Calculated properties

Compound & Theory & q(Ru) (Hirshfeld, product) [e] \\
\hline
gas-phase oxidative addition of H₂O to Ru(CH₂CHCH₂)₂ to form RuH(CH₂CHCH₂)₂(OH) & ωB97X-D3(BJ) & 0.45 \\